Computed values

Crystal  Symmetry  Case  Functional  Remark  Result
ScNbC2  R-3m  neutral O interstitial, 28-atom cell, from the pure elements  DFT (LDA)  doubtful: it includes the strain energy of another functional's geometry  defect formation enthalpy ΔHf -0.43 eV
PdAuAl4  R-3m  -  PET-OMAD-S (machine-learned potential)  -  arithmetic mean of the Voigt and Reuss shear moduli 37.66 GPa; VRH-averaged elastic modulus E 101.2 GPa; C11 164.6 GPa; C12 82.06 GPa; C13 77.27 GPa; C33 169.7 GPa
luzonite-type In0.25Ga0.75P  P-43m  substitutional Si impurity at the P site (Si(P)), 6.25% Si-doped  DFT-PBE  -  unit-cell edge length a 5.626 Å; ⟨dNN⟩ (dopant site, 4-fold coordination) 2.437 Å; volumetric strain based on volume per atom 0.468 %
In4TeSeS2  P3m1  substitutional As impurity at the Te site (As(Te)), 1/4 substitution  PBE+D3(BJ)  -  unit-cell edge length a 3.986 Å; c-axis length 16.62 Å; ⟨dNN⟩ (dopant site, 3-fold coordination) 2.644 Å; volumetric strain based on volume per atom -1.945 %
WMo3S7Se  P3m1  neutral S on the W site (S(W)), 48-atom cell, μi = μi(pure element)  r2SCAN+D3(BJ)-ATM  doubtful: it includes the strain energy of another functional's geometry  defect formation enthalpy ΔHf 6.16 eV
ordered Hf0.25Zr0.75O2  Amm2  -  r2SCAN0  -  computed largest Eg near the Fermi energy 6.938 eV; computed E_LUMO − E_HOMO 6.938 eV
YSc2In2N5  C2/m  (100) slab, 18.7 Å thick film  HSEsol  -  computed bandgap 0.25 eV
orthorhombic platinum monosilicide  Pnma  neutral Pt vacancy defect (v(Pt)), simulation box of 32 atoms  optB88-vdW  -  electronic density of states near the Fermi level (within about 0.4 eV) 0.244 states/eV per atom
rubidium hexachloroplumbate(IV)  Fm-3m  substitutional Bi impurity at the Pb site (Bi(Pb)), 1/4 substitution  DFT-r2SCAN  -  unit-cell edge length a 10.29 Å; ⟨dNN⟩ (dopant site, 6-fold coordination) 2.598 Å; volumetric strain based on volume per atom 0.452 %
stannous selenide  -  (001) slab, ≈12 Å thick, Se → S substitution at the outermost Se sites  PBE0@PBE  -  computed bandgap 1.80 eV
LaCu2Si2  I4/mmm  (100) slab, 6.2 Å thick film  DFT-r2SCAN  doubtful: it includes the strain energy of another functional's geometry  γ_surf 1.55 J m-2
AlB2-type lutetium disilicide  -  neutral Si vacancy defect (v(Si)), 36-site supercell, μ_Si at the Si-rich limit  DFT-PBE  -  defect formation enthalpy ΔHf -0.78 eV